Calculated properties

HISS run on ZrMoGe4 (Cmmm) finished: DOS near EF (about ±0.2 eV) = 0.296 states/eV per atom
DFT (PBEsol) run on Al (Cmcm) finished: DOS near EF (about ±0.2 eV) = 0.392 states/eV per atom, Fermi velocity averaged over the Fermi surface = 12.87 10⁵ m/s
r2SCAN+SOC run on AgLaCu (P4/nmm) finished: DOS near EF (about ±0.2 eV) = 0.860 states/eV per atom
AM05 run on Mn2GeSe4 (Cmmm), on the lattice of Mn2SnSe4 finished: DOS near EF (about ±0.2 eV) = 0.350 states/eV per atom, maximum spin magnetic moment on a single atom = 4.187 μ_B